Simulation summary

Q: What does DFT (r2SCAN) give for RbAgB2F8 in Amm2 (remark: doubtful: the cell and its end members may not have kept one structure)?
A: The mixing energy relative to RbBF4 and AgBF4 in the Cmcm structure is 25.15 meV per atom.